RbBa2AsO (Pnma, no. 62) was studied in HSE, where its calculated band gap equals 1.33 eV.
Within r²SCAN, Ag4Ru6O19 (I23, no. 197) is found to have a formation energy of -0.72 eV/atom.
Within r²SCAN, Hf2ZrN (Cmmm, no. 65) is found to have a formation energy of -1.05 eV/atom.
Within r²SCAN, the (211) surface of Mo3Sb (Pm-3n) is found to have a work function of 4.13 eV.